According to DFT (PBEsol), a Sn<sub>Sb</sub> center in In<sub>2</sub>PSb (No. 166) (x_Sn = 14.3%) has a density of states within about 0.4 eV of the Fermi level of 0.436 states/eV per atom.

According to rev-vdW-DF2, P substituting for Te (next to 3 Ge and 3 Sc) in ScGe2SbTe5 (P3m1) (20% P) has a lattice constant a of 4.054 Å, a lattice constant c of 16.81 Å, a mean distance from the doped site to its 6 nearest neighbours of 2.714 Å and a change in volume per atom of -8.892 %.

At the DFT (PBEsol) level, α-sodium molybdate (remark: doubtful: it includes the strain energy of another functional's geometry) shows a formation energy of -2.11 eV per atom. As measured, it has a formation enthalpy of -364 kcal/mol (298 K).

According to DFT (PBE), the (110) surface of beta-LiPb (No. 221) (5.0 Å thin film) has a surface energy of 0.43 J/m².

According to revPBE, a neutral V<sub>Si</sub> center (site 2 of 4) in C<sub>2</sub>SiTi (No. 1) (48-atom simulation cell, with respect to the elemental phases) (remark: doubtful: it includes the strain energy of another functional's geometry) has a formation energy of 4.97 eV.

According to PBE+D3, Br<sub>3</sub>Cl<sub>3</sub>Rb<sub>2</sub>Sn (No. 42) (remark: doubtful: it includes the strain energy of another functional's geometry) has an energy of mixing from Rb2SnCl6 and Rb2SnBr6 in the Fm-3m structure of 6.243 meV/atom.

At the BLYP+D3 level, a nanosheet of Br<sub>2</sub>GeLa<sub>2</sub> (No. 166) (thickness of 3 layers) shows an ionization energy of 4.41 eV.

At the PBEsol0 level, LaY3Ge2I4 (Pm) shows a theoretical band gap of 1.20 eV.

At the HSE06@PBE level, Si<sub>7</sub>Sn (No. 35) (remark: doubtful) shows a theoretical band gap of 0.63 eV.

At the DFT (PBEsol) level, a Zn<sub>Ni</sub> center in AgAlNi (No. 107) (1 out of 9) shows a density of states within about 0.4 eV of the Fermi level of 0.387 states/eV per atom.

According to PET-OMat-S+D3(BJ) (machine-learned potential), a Cl<sub>Se</sub> center (site 1 of 3) in nevskite (bismuth monoselenide) (1 out of 18) has a substitution energy of -0.42 eV.

At the DFT (PBEsol) level, a neutral Ni interstitial in Ni (Fm-3m) (27-atom cell) shows a largest shift of a host atom of 0.325 Å.